According to DFT-r2SCAN, an O vacancy in amorphous InGaZnO4 (168-atom sample no. 5) (remark: a learned potential made the glass; not checked against measurements) has a mean energy over all O sites, relative to the most stable form found (charge +2, each only locally relaxed) of 1.50 eV and a standard deviation of the energy over all O sites (charge +2, each only locally relaxed) of 0.59 eV.
According to DFT-r2SCAN, interstitial hydrogen in amorphous indium gallium zinc oxide (In:Ga:Zn = 1:1:2) (simulation cell of 162 atoms, sample ID 5) (remark: a learned potential made the glass; not checked against measurements) has a mean energy over all O sites, relative to the most stable form found (charge +1) of 0.92 eV and a standard deviation of the energy over all O sites (charge +1) of 0.39 eV.
At the DFT-r2SCAN level, interstitial hydrogen in amorphous indium gallium zinc oxide (In:Ga:Zn = 2:3:1) (simulation cell of 174 atoms, sample ID 8) (remark: a learned potential made the glass; not checked against measurements) shows a mean energy over all O sites, relative to the most stable form found (charge +1) of 0.81 eV and a standard deviation of the energy over all O sites (charge +1) of 0.43 eV.
According to DFT-r2SCAN, V_O in a-In-Ga-O (In:Ga = 1:2) (simulation cell of 180 atoms, sample ID 5) (remark: a learned potential made the glass; not checked against measurements) has a mean energy over all O sites, relative to the most stable form found (charge +2, each only locally relaxed) of 1.56 eV and a standard deviation of the energy over all O sites (charge +2, each only locally relaxed) of 0.78 eV.
At the DFT-r2SCAN level, a-Ga2O3:H_i (simulation cell of 180 atoms, sample ID 5) (remark: a learned potential made the glass; not checked against measurements) shows a mean energy over all O sites, relative to the most stable form found (charge +1) of 0.94 eV and a standard deviation of the energy over all O sites (charge +1) of 0.42 eV.
According to DFT-r2SCAN, V_O in a-In-Ga-Zn-O (In:Ga:Zn = 3:2:1) (simulation cell of 174 atoms, sample ID 1) (remark: a learned potential made the glass; not checked against measurements) has a mean energy over all O sites, relative to the most stable form found (charge +2, each only locally relaxed) of 1.19 eV and a standard deviation of the energy over all O sites (charge +2, each only locally relaxed) of 0.60 eV.
At the DFT-r2SCAN level, interstitial hydrogen in amorphous indium gallium zinc oxide (In:Ga:Zn = 3:1:2) (simulation cell of 168 atoms, sample ID 4) (remark: a learned potential made the glass; not checked against measurements) shows a mean energy over all O sites, relative to the most stable form found (charge +1) of 0.78 eV and a standard deviation of the energy over all O sites (charge +1) of 0.37 eV.
According to DFT-r2SCAN, interstitial hydrogen in amorphous indium gallium zinc oxide (In:Ga:Zn = 10:1:1) (simulation cell of 177 atoms, sample ID 3) (remark: a learned potential made the glass; not checked against measurements) has a mean energy over all O sites, relative to the most stable form found (charge +1) of 0.85 eV and a standard deviation of the energy over all O sites (charge +1) of 0.37 eV.
At the DFT-r2SCAN level, interstitial hydrogen in amorphous indium gallium zinc oxide (In:Ga:Zn = 4:2:3) (simulation cell of 168 atoms, sample ID 2) (remark: a learned potential made the glass; not checked against measurements) shows a mean energy over all O sites, relative to the most stable form found (charge +1) of 0.96 eV and a standard deviation of the energy over all O sites (charge +1) of 0.36 eV.
At the DFT-r2SCAN level, an O vacancy in amorphous In-Zn oxide (In:Zn = 5:1) (174-atom sample no. 2) (remark: a learned potential made the glass; not checked against measurements) shows a mean energy over all O sites, relative to the most stable form found (charge +2, each only locally relaxed) of 1.23 eV and a standard deviation of the energy over all O sites (charge +2, each only locally relaxed) of 0.60 eV.
At the DFT-r2SCAN level, H_i defect in amorphous In-Ga oxide, cation ratio In:Ga = 2:1 (simulation cell of 180 atoms, sample ID 8) (remark: a learned potential made the glass; not checked against measurements) shows a mean energy over all O sites, relative to the most stable form found (charge +1) of 0.90 eV and a standard deviation of the energy over all O sites (charge +1) of 0.34 eV.
At the DFT-r2SCAN level, interstitial H in amorphous In-Zn oxide (In:Zn = 2:1) (168-atom sample no. 3) (remark: a learned potential made the glass; not checked against measurements) shows a mean energy over all O sites, relative to the most stable form found (charge +1) of 1.08 eV and a standard deviation of the energy over all O sites (charge +1) of 0.38 eV.
At the DFT-r2SCAN level, an O vacancy in amorphous In-Zn oxide (In:Zn = 1:1) (162-atom sample no. 4) (remark: a learned potential made the glass; not checked against measurements) shows a mean energy over all O sites, relative to the most stable form found (charge +2, each only locally relaxed) of 1.44 eV and a standard deviation of the energy over all O sites (charge +2, each only locally relaxed) of 0.62 eV.